{"compound": "RuCl2(CO)3* + AlH3* → RuCl(CO)3* + AlH3Cl* on Ru(0001)", "method": "optB88-vdW//rev-vdW-DF2", "remark": "the same calculation in rev-vdW-DF2 missed its lab check; the saddle has no imaginary mode on a rigid slab; the saddle is mainly another motion than the bond's breaking", "E_act vs. separately adsorbed reactants [eV]": 0.42}
{"compound": "RhCl3* + AlH2* → AlH2Cl* + RhCl2* on Rh(111)", "method": "optB88-vdW//rev-vdW-DF2", "remark": "the same calculation in rev-vdW-DF2 missed its lab check; a bond is so stretched that an adsorbate may be little more than its pieces; only an estimate, as no saddle converged", "E_act vs. separately adsorbed reactants [eV]": 0.08}
{"compound": "*Al(CH3)2Cl + *RhCl(PF3)2 → *Al(CH3)2Cl2 + *Rh(PF3)2 on the mixed Al/Rh-terminated RhAl(110) surface", "method": "RPBE//rev-vdW-DF2", "remark": "only an estimate, as no saddle converged; further bonds break past the saddle", "E_act vs. separately adsorbed reactants [eV]": 1.60}
{"compound": "the reaction CHCHCHCHCHO* + O* → CCHCHCHCHO* + OH* on Ni(111)", "method": "rev-vdW-DF2", "remark": "this method missed its lab check", "E_act vs. separately adsorbed reactants [eV]": 1.33}
{"compound": "conversion of adsorbed (CH3)3CNH2 and adsorbed oxygen into adsorbed CH3C(CH2)(CH3)NH2 and adsorbed OH on W(110)", "method": "RPBE//rev-vdW-DF2", "E_act vs. separately adsorbed reactants [eV]": 1.70}
{"compound": "reaction Ir(acac)(CO)2* + H* → Ir(CO)2* + Hacac* on Ir(111)", "system": "Hacac: acetylacetone (enol), acac: acetylacetonate", "method": "optB88-vdW//rev-vdW-DF2", "remark": "the same calculation in rev-vdW-DF2 missed its lab check; the saddle is only one stage's, and another may be higher; DFT didn't follow the whole path; the saddle is mainly another motion than the bond's breaking", "E_act vs. separately adsorbed reactants [eV]": 1.74}
{"compound": "the reaction Ti(N(CH3)2)3(Cp)* + H* → Ti(N(CH3)2)2(Cp)* + HN(CH3)2* on Al-terminated γ-TiAl(110)", "method": "r²SCAN+rVV10//rev-vdW-DF2", "remark": "the same calculation in rev-vdW-DF2 missed its lab check; only an estimate, as no saddle converged; the slab's lower magnetic state isn't used", "E_act vs. separately adsorbed reactants [eV]": 1.35}
{"compound": "reaction AlH3I* + Cu* → AlH2I* + CuH* on Cu(111)", "method": "r²SCAN+rVV10//rev-vdW-DF2", "remark": "the same calculation in rev-vdW-DF2 missed its lab check; a bond is so stretched that an adsorbate may be little more than its pieces", "E_act vs. separately adsorbed reactants [eV]": 0.18}
{"compound": "TiBr4* + AlH3* → AlH3Br* + TiBr3* step on the (110) surface of Al3Ti with Al termination", "method": "optB88-vdW//rev-vdW-DF2", "remark": "the same calculation in rev-vdW-DF2 missed its lab check; the program warned about an electronic state", "E_act vs. separately adsorbed reactants [eV]": 0.53}
{"compound": "reaction Mo((CH3)3CN)2Cl2* + Al(CH3)3* → Mo((CH3)3CN)2Cl* + Al(CH3)3Cl* on Mo(110)", "method": "RPBE//rev-vdW-DF2", "remark": "only an estimate, as no saddle converged", "E_act vs. separately adsorbed reactants [eV]": 1.40}
{"compound": "reaction of adsorbed Mo(OH) with adsorbed H to give adsorbed Mo and adsorbed H2O on the Si-terminated (112) surface of tetragonal MoSi2", "method": "rev-vdW-DF2", "remark": "this method missed its lab check; the saddle is only one stage's, and another may be higher; DFT didn't follow the whole path", "E_act vs. separately adsorbed reactants [eV]": 1.70}
{"compound": "reaction SiI* + H* → HI* + Si* on Si-terminated TiSi(210) (axes b < c < a)", "method": "r²SCAN+rVV10//rev-vdW-DF2", "remark": "the same calculation in rev-vdW-DF2 missed its lab check; the saddle is only one stage's, and another may be higher; DFT didn't follow the whole path", "E_act vs. separately adsorbed reactants [eV]": 1.86}